Simulation summary

| crystal | symmetry | system | method | remark | energy of substitution [eV] |
|---|---|---|---|---|---|
| CdZn₅S₅Se | No. 8 | Cl substitutional on S (site 1 of 5), on 1 of 15 sublattice sites | r2SCAN meta-GGA | - | 1.2 |
| LaYRu₄ | No. 216 | Pt substitutional on Ru, on 1 of 16 sublattice sites | HSE06 hybrid DFT | doubtful: it includes the strain energy of another functional's geometry | -1.8 |